[AFQMC] CaInBr3 [R3m]: cohesive energy = 3.415 eV atom⁻¹
[r²SCAN] Ca3Ni7SiGe [R-3m], R-3m order with 0% unlike pairs: D_calc = 5.900 g/cm3, mean distance to the closest neighbouring atom = 2.494 Å, a-axis lattice constant = 5.184 Å, lattice parameter c = 45.85 Å
[GGA-PBEsol] Li4Pb2S5O [Cm, monoclinic]: cell volume per atom = 20.2 A^3/atom
[HSE06+D3(BJ)] C10H12N2O4 [P-1, triclinic] (remark: doubtful: it includes the strain energy of another functional's geometry): ΔE_f = -0.41 eV atom⁻¹